| compound | symmetry | functional | result |
|---|---|---|---|
| Ca2AuN | R-3m | r2SCAN | m*_DOS (electrons) 0.57 m_e; effective DOS Nc (T = 300 K) 1.1e+19 cm^-3; energy separation between the two lowest conduction bands 1.51 eV; mh* 6.9 m_e; hole density-of-states effective mass 26 m_e; effective density of states in the valence band at 300 K 3.4e+21 cm^-3 |
| CaIn2SnTe4 | P2/m, no. 10 | r2SCAN+rVV10 | C44 28.4 GPa; C55 29.0 GPa; C66 15.2 GPa; C15 -8.0 GPa; C25 8.4 GPa; C35 0.3 GPa |